adsorbed SiCl2 on TMS-capped α-cristobalite SiO2(101), 2.4 O-TMS/nm² and 2.4 OH/nm², coverage 0.61 per nm², reacted: SiCH3Cl2 (with CH3 from the surface, on Si)
functional: rev-vdW-DF2//r2SCAN+rVV10
remark: not checked against measurements; one of several forms of this termination; other products may be lower
reactive adsorption energy from the gas (negative if exothermic): -1.67 eV

SiMe3(NHSiMe3) adsorbed on bare Ir(111), coverage 0.98 per nm², reacted: split into Si2C4H13N (on Ir) and 2 × CH3 (on Ir), 2 Si-C bonds opened
functional: r2SCAN+rVV10
remark: this method missed its lab check; other products may be lower
reactive adsorption energy from the gas (negative if exothermic): -1.61 eV

ZrCp(NMe2)3 adsorbed on bare AlN(10-10), coverage 0.59 per nm², reacted: split into ZrC9H17N2 (on Al and N) and C2H6N (on Al), 1 Zr-N bond opened
functional: rev-vdW-DF2//r2SCAN+rVV10
remark: not checked against measurements; other products may be lower
reactive adsorption energy from the gas (negative if exothermic): -4.73 eV

NH2 adsorbed on Si(100)-(2×1), with one F on each dimer atom, coverage 0.85 per nm², reacted: its N on 2 Si, inserted into a surface bond, and in the surface 1 Si-Si bond opened
functional: RPBE-D3//r2SCAN+rVV10
remark: not checked against measurements; electrons probably enter the slab's conduction band, so it's sensitive to the cell and method; other products may be lower
reactive adsorption energy from the gas (negative if exothermic): -2.70 eV

SiHMe3 adsorbed on bare Ru(0001), coverage 0.99 per nm², reacted: split into SiC3H9 (on Ru) and H (on Ru), 1 Si-H bond opened
functional: r2SCAN+rVV10
remark: this method missed its lab check; other products may be lower
reactive adsorption energy from the gas (negative if exothermic): -2.14 eV

Hf(OMe)4 adsorbed on TiN(111), with a full layer of O in the places of the next N, coverage 1.08 per nm², reacted: split into HfC3H9O3 (on O) and CH3O (on Ti), 1 Hf-O bond opened
functional: r2SCAN+rVV10
remark: not checked against measurements; an idealized termination; counts from the monomer, though the vapour can be largely dimers; other products may be lower
reactive adsorption energy from the gas (negative if exothermic): -2.52 eV

CoCp2 adsorbed on bare Co(0001), coverage 1.19 per nm², reacted: split into CoC10H8 (on Co) and 2 × H (on Co), 2 C-H bonds opened
functional: r2SCAN+rVV10
remark: this method missed its lab check; other products may be lower
reactive adsorption energy from the gas (negative if exothermic): -2.36 eV

hexafluoroacetylacetone (enol) adsorbed on β-Si3N4(0001) with 6.0 NH2 and 6.0 NH per nm², coverage 0.67 per nm², reacted: split into C5HO2F6 (unbound) and H (on N), 1 O-H bond opened
functional: rev-vdW-DF2//r2SCAN+rVV10
remark: not checked against measurements; other products may be lower
reactive adsorption energy from the gas (negative if exothermic): -1.16 eV

GeCl4 adsorbate on a clean NiAl(110) substrate, coverage 1.08 per nm², reacted: split into GeCl3 (on Al and Ni) and Cl (on Al and Ni), 1 Ge-Cl bond opened
functional: rev-vdW-DF2
remark: the same calculation in r2SCAN+rVV10 missed its lab check; other products may be lower
reactive adsorption energy from the gas (negative if exothermic): -2.44 eV

ZrCl4/r-SnO2(110) (clean), coverage 0.78 per nm², reacted: split into ZrCl3 (on O and Sn) and Cl (on Sn), 1 Zr-Cl bond opened
functional: rev-vdW-DF2//r2SCAN+rVV10
remark: not checked against measurements; depends on the slab's thickness; other products may be lower
reactive adsorption energy from the gas (negative if exothermic): -3.49 eV

BCl3 adsorbed on bare Si0.5Ge0.5(100), with buckled dimers (p(2×2)), coverage 0.82 per nm², reacted: split into BCl2 (on Ge) and Cl (on Si), 1 B-Cl bond opened
functional: r2SCAN+rVV10
remark: this method missed its lab check; one random arrangement of the alloy; other products may be lower
reactive adsorption energy from the gas (negative if exothermic): -1.96 eV

Zr(NMe2)4 adsorbed on 4H-SiC(0001), with one OH on each top Si atom, coverage 1.02 per nm², reacted: ZrC8H26N4 (with H2 from the surface, on O)
functional: r2SCAN+rVV10
remark: not checked against measurements; an idealized termination; other products may be lower
reactive adsorption energy from the gas (negative if exothermic): -2.74 eV

WCl6(ads) on bare monoclinic-phase ZrO2(-111), coverage 0.75 per nm², reacted: split into WCl5 (on O and Zr) and Cl (on Zr), 1 W-Cl bond opened
functional: rev-vdW-DF2//r2SCAN+rVV10
remark: not checked against measurements; other products may be lower
reactive adsorption energy from the gas (negative if exothermic): -2.96 eV

SnI4 on clean Cu(111), coverage 1.14 per nm², reacted: split into SnI2 (on Cu) and 2 × I (on Cu), 2 I-Sn bonds opened
functional: vdW-DF2
remark: the same calculation in r2SCAN+rVV10 missed its lab check
reactive adsorption energy from the gas (negative if exothermic): -3.13 eV

ZnEt2 adsorbed on hydroxylated wurtzite ZnO(0001), with 5.6 bridging OH per nm², coverage 0.92 per nm², reacted: split into ZnC2H5 (on O) and C2H5 (on Zn), 1 Zn-C bond opened
functional: rev-vdW-DF2//r2SCAN+rVV10
remark: not checked against measurements; the slab has an unscreened polarization field; other products may be lower
reactive adsorption energy from the gas (negative if exothermic): -1.61 eV

clean Si-Co-Si trilayer-terminated CoSi2(111) with adsorbed SiH2Cl2, coverage 0.91 per nm², reacted: split into SiH2Cl (on Co and Si) and Cl (on Co and Si), 1 Si-Cl bond opened
functional: r2SCAN+rVV10
remark: not checked against measurements; other products may be lower
reactive adsorption energy from the gas (negative if exothermic): -1.48 eV